formula & case & theory & remark & result \\
\hline
bromine loss from adsorbed SiBr$_4$ (SiBr$_4$* → SiBr$_3$* + Br*) on the Mo/Si-terminated (110) slab of tetragonal MoSi$_2$ & - & optB88-vdW//rev-vdW-DF2 & the same calculation in rev-vdW-DF2 missed its lab check; the barrier may be too low, as DFT didn't follow the whole path & activation barrier from the adsorbed reactant 0.32 eV; energy of the transition state relative to the gas-phase reactant -2.23 eV \\
surface step Ir(acac)(CO)$_2$* → Ir(acac)(CO)* + CO* on Si-precovered Ir(211) (2.2 Si/nm²) & 1.82 nm² cell, acac: acetylacetonate & RPBE//rev-vdW-DF2 & the top lies below the separated reactants or products & activation barrier from the adsorbed reactant -0.27 eV; energy of the transition state relative to the gas-phase reactant -1.19 eV \\
the reaction (CH3)3CNH2* → CH3C(CH2)(CH3)NH2* + H* on Ru(0001) precovered with 7.9 NH per nm² & 1.02 nm² cell & RPBE//rev-vdW-DF2 & the layer rearranges into a higher form than its reference, and a lower one may exist; the reactant is unbound in this method, so this means little & activation barrier from the adsorbed reactant 1.19 eV \\
elementary step SiCl$_4$* → SiCl$_3$* + Cl* on the Cp-precovered (3.4 per nm²) Si-terminated CoSi$_2$(111) surface & 1.49 nm² cell & rev-vdW-DF2 & this method missed its lab check on clean surfaces' barriers; the barrier may be too high, as the path starts above the reactants' lowest state; the surface itself rearranges; the layer rearranges into a higher form than its reference, and a lower one may exist; the search may have missed a lower arrangement of the layer; the barrier may be too low, as DFT didn't follow the whole path & activation barrier from the adsorbed reactant 1.63 eV; energy of the transition state relative to the gas-phase reactant 1.21 eV \\
Si$_3$H$_8$* → SiH$_3$SiHSiH$_3$* + H* on the Si-terminated MnP-type RhSi(011) surface (b < a < c setting) with 12.6 Si nm⁻² preadsorbed & 1.58 nm² cell & r2SCAN+rVV10//rev-vdW-DF2 & the same calculation in rev-vdW-DF2 missed its lab check on clean surfaces' barriers; the search may have missed a lower arrangement of the layer & activation barrier from the adsorbed reactant 0.18 eV; reverse activation barrier from the separately adsorbed products 1.23 eV; energy of the transition state relative to the gas-phase reactant -0.38 eV \\
reaction AlCpI* → AlI* + (Cp)* on Al-terminated NiAl(100) & - & r2SCAN+rVV10//rev-vdW-DF2 & the same calculation in rev-vdW-DF2 missed its lab check; an adsorbate's ring lies on the surface, and has nearly left its metal; the barrier may be far too high, as the path may not begin at the reactant's lowest pose; further bonds break past the saddle & activation barrier from the adsorbed reactant 0.65 eV \\
SiHSiH* → 2 SiH* on Rh(100) & - & optB88-vdW//rev-vdW-DF2 & the same calculation in rev-vdW-DF2 missed its lab check; an adsorbate has partly split & activation barrier from the adsorbed reactant 1.05 eV \\
the reaction Al(N(CH3)2)2(acac)* → Al(N(CH3)2)2* + acac* on Al/Ru-terminated RuAl(110) & acac: acetylacetonate & r2SCAN+rVV10//rev-vdW-DF2 & the same calculation in rev-vdW-DF2 missed its lab check; the slab's lower magnetic state isn't used & activation barrier from the adsorbed reactant 0.77 eV; energy of the transition state relative to the gas-phase reactant -2.59 eV \\